orthorhombic Pd-Cu compound Pd4Cu5 (space group Immm, #71)
functional: PET-MAD-S 1.6 (machine-learned potential)
G_VRH: 54.88 GPa
Hill-averaged Young's modulus: 147.0 GPa
Poisson's ratio (Hill): 0.339
aggregate compressional wave velocity V_P: 4.646 km/s
v_t (polycrystal): 2.293 km/s
Debye temperature Θ_D from the average sound velocity: 324.8 K

tetragonal Zr-V-Ir compound ZrV5Ir2 (space group P-4m2, #115)
functional: PET-MAD-S 1.6 (machine-learned potential)
G_VRH: 89.01 GPa
Hill-averaged Young's modulus: 230.8 GPa
elastic constant C11: 340.8 GPa
elastic constant C12: 125.2 GPa
elastic constant C13: 116.1 GPa
elastic constant C33: 309.0 GPa

hexagonal scandium iridium antimonide (Sc6IrSb2) (space group P-62m, #189)
functional: PET-OMAD-S (machine-learned potential)
G_VRH: 38.88 GPa
Hill-averaged Young's modulus: 100.2 GPa
elastic constant C11: 128.4 GPa
elastic constant C12: 61.85 GPa
elastic constant C13: 61.55 GPa
elastic constant C33: 94.62 GPa

Ca2PdIn (space group P4/mmm)
functional: PET-OMat-S (machine-learned potential)
remark: doubtful: it relaxed to a cell whose proportions differ from the given one's by over 8%
G_VRH: 20.48 GPa
Hill-averaged Young's modulus: 52.90 GPa
elastic constant C11: 71.68 GPa
elastic constant C12: 28.38 GPa
elastic constant C13: 32.51 GPa
elastic constant C33: 52.93 GPa

Ni3PdPt4Bi8 (space group P-3m1)
functional: PET-OMat-S (machine-learned potential)
G_VRH: 27.96 GPa
Hill-averaged Young's modulus: 76.26 GPa
elastic constant C11: 123.2 GPa
elastic constant C12: 77.56 GPa
elastic constant C13: 72.24 GPa
elastic constant C33: 151.2 GPa

orthorhombic Ta-Pd-Au compound TaPd2Au (space group Fmmm, #69)
functional: SevenNet-0 (machine-learned potential)
G_VRH: 46.35 GPa
Hill-averaged Young's modulus: 129.5 GPa
Poisson's ratio (Hill): 0.397
aggregate compressional wave velocity V_P: 4.240 km/s
v_t (polycrystal): 1.753 km/s
Debye temperature Θ_D from the average sound velocity: 233.1 K

In2TeS5 (space group P1)
functional: r2SCAN
G_VRH: 8.64 GPa
Hill-averaged Young's modulus: 22.28 GPa
Poisson's ratio (Hill): 0.289
aggregate compressional wave velocity V_P: 2.801 km/s
v_t (polycrystal): 1.526 km/s
Debye temperature Θ_D from the average sound velocity: 165.1 K

trigonal scandium indium tungsten oxide (ScInW2O8) (space group P-3m1, #164)
functional: PET-OMat-S (machine-learned potential)
G_VRH: 16.13 GPa
Hill-averaged Young's modulus: 41.41 GPa
elastic constant C11: 85.15 GPa
elastic constant C12: 39.92 GPa
elastic constant C13: 15.04 GPa
elastic constant C33: 29.35 GPa

Sb2TeSeBr2 (space group Pm)
functional: r²SCAN+D3(BJ)
G_VRH: 12.56 GPa
Hill-averaged Young's modulus: 31.79 GPa
ΔH_mix relative to SbTeBr (P3m1) and SbSeBr (P3m1): 3.713 meV/atom
Poisson's ratio (Hill): 0.265

orthorhombic La-Au-In-Ga compound LaAuInGa2 (space group Imm2, #44)
functional: PET-OMat-S (machine-learned potential)
G_VRH: 29.30 GPa
Hill-averaged Young's modulus: 77.27 GPa
Poisson's ratio (Hill): 0.318
aggregate compressional wave velocity V_P: 3.569 km/s
v_t (polycrystal): 1.842 km/s
Debye temperature Θ_D from the average sound velocity: 216.9 K

orthorhombic scandium cobalt arsenide (Sc2CoAs) (space group Amm2, #38)
functional: SevenNet-0 (machine-learned potential)
G_VRH: 26.71 GPa
Hill-averaged Young's modulus: 74.05 GPa
Poisson's ratio (Hill): 0.386
aggregate compressional wave velocity V_P: 5.216 km/s
v_t (polycrystal): 2.245 km/s
Debye temperature Θ_D from the average sound velocity: 290.7 K

Ti2Ni5Pd (space group I4/mmm)
functional: MACE-MPA-0 (machine-learned potential)
G_VRH: 92.86 GPa
Hill-averaged Young's modulus: 239.3 GPa
highest zone-center phonon frequency of the computed cell: 275.9 cm⁻¹
ΔH_mix relative to TiPd3 (Pm-3m) and TiNi3 (Pm-3m): 41.05 meV/atom
Poisson's ratio (Hill): 0.289
aggregate compressional wave velocity V_P: 6.140 km/s

monoclinic Mn-Fe-Ni compound MnFe3Ni6 (space group P21/m, #11)
functional: MEAM (force field)
G_VRH: 71.48 GPa
Hill-averaged Young's modulus: 188.9 GPa
Poisson's ratio (Hill): 0.322
aggregate compressional wave velocity V_P: 5.709 km/s
v_t (polycrystal): 2.928 km/s
Debye temperature Θ_D from the average sound velocity: 433.3 K

orthorhombic Ta-W-Ru compound Ta3WRu2 (space group Imma, #74)
functional: PET-OMAD-S (machine-learned potential)
G_VRH: 97.22 GPa
Hill-averaged Young's modulus: 258.3 GPa
Poisson's ratio (Hill): 0.328
aggregate compressional wave velocity V_P: 4.839 km/s
v_t (polycrystal): 2.447 km/s
Debye temperature Θ_D from the average sound velocity: 325.2 K

Cd4SeTe2S (space group Pm)
functional: Stillinger-Weber (force field)
G_VRH: 25.29 GPa
Hill-averaged Young's modulus: 64.59 GPa
highest zone-center phonon frequency of the computed cell: 337.9 cm⁻¹
ΔH_mix relative to Cd4SeTe3 (Amm2) and Cd4SeS3 (Amm2): 26.82 meV/atom
Poisson's ratio (Hill): 0.277
aggregate compressional wave velocity V_P: 3.806 km/s

monoclinic ordered Ga0.2In0.8As0.2P0.2Sb0.6 (space group Pm, #6)
functional: PET-MAD-S 1.6 (machine-learned potential)
G_VRH: 23.61 GPa
Hill-averaged Young's modulus: 61.11 GPa
highest zone-center phonon frequency of the computed cell: 304.3 cm⁻¹
ΔH_mix relative to GaIn4As2Sb3 (R3m) and GaIn4P2Sb3 (R3m): -0.841 meV/atom
Poisson's ratio (Hill): 0.294
Vickers hardness H_V from an empirical formula: 3.565 GPa

hexagonal calcium gold arsenide (CaAuAs) (space group P63mc, #186)
functional: PBEsol
G_VRH: 34.09 GPa
Hill-averaged Young's modulus: 86.99 GPa
elastic constant C11: 164.8 GPa
elastic constant C12: 85.56 GPa
elastic constant C13: 28.07 GPa
elastic constant C33: 63.65 GPa

tetragonal Al2Se2Te (space group I41md, #109)
functional: PBEsol
G_VRH: 16.71 GPa
Hill-averaged Young's modulus: 40.65 GPa
elastic constant C11: 55.41 GPa
elastic constant C12: 10.64 GPa
elastic constant C13: 11.19 GPa
elastic constant C33: 40.13 GPa

AgNbS3 (space group Cmcm)
functional: PET-OMAD-S (machine-learned potential)
G_VRH: 27.88 GPa
Hill-averaged Young's modulus: 75.92 GPa
highest zone-center phonon frequency of the computed cell: 368.9 cm⁻¹
Poisson's ratio (Hill): 0.362
aggregate compressional wave velocity V_P: 4.829 km/s
v_t (polycrystal): 2.247 km/s

monoclinic ordered CdS0.2Te0.6Se0.2 (space group Pm, #6)
functional: Stillinger-Weber (force field)
G_VRH: 24.22 GPa
Hill-averaged Young's modulus: 62.11 GPa
highest zone-center phonon frequency of the computed cell: 338.2 cm⁻¹
ΔH_mix relative to Cd5STe4 (Cm) and Cd5SSe4 (Cm): 8.078 meV/atom
Poisson's ratio (Hill): 0.282
aggregate compressional wave velocity V_P: 3.740 km/s

Sc2V2As3PO16 (space group Cm)
functional: PET-OMat-S (machine-learned potential)
G_VRH: 50.92 GPa
Hill-averaged Young's modulus: 127.2 GPa
highest zone-center phonon frequency of the computed cell: 1048 cm⁻¹
ΔH_mix relative to ScVP2O8 (C2/m) and ScVAs2O8 (C2/m): 5.273 meV/atom
Poisson's ratio (Hill): 0.249
aggregate compressional wave velocity V_P: 6.250 km/s

trigonal SiBiTe3 (space group P-31m, #162)
functional: MACE-MPA-0+D3(BJ) (machine-learned potential)
G_VRH: 16.79 GPa
Hill-averaged Young's modulus: 42.83 GPa
elastic constant C11: 64.00 GPa
elastic constant C12: 20.38 GPa
elastic constant C13: 18.60 GPa
elastic constant C33: 46.66 GPa

monoclinic ordered ZrTe0.25S0.25Se1.5 (space group Pm, #6)
functional: PET-OMAD-S+D3(BJ) (machine-learned potential)
G_VRH: 25.59 GPa
Hill-averaged Young's modulus: 63.73 GPa
highest zone-center phonon frequency of the computed cell: 314.7 cm⁻¹
ΔH_mix relative to Zr2SSe3 (Pmn21) and Zr2TeSe3 (Pmn21): -0.239 meV/atom
Poisson's ratio (Hill): 0.245

Nb5WPtAl (space group Pmm2)
functional: PET-OMat-S (machine-learned potential)
G_VRH: 70.98 GPa
Hill-averaged Young's modulus: 187.8 GPa
highest zone-center phonon frequency of the computed cell: 299.7 cm⁻¹
ΔH_mix relative to W6PtAl (Pm-3) and Nb6PtAl (Pm-3): 0.371 meV/atom
Poisson's ratio (Hill): 0.323
aggregate compressional wave velocity V_P: 5.101 km/s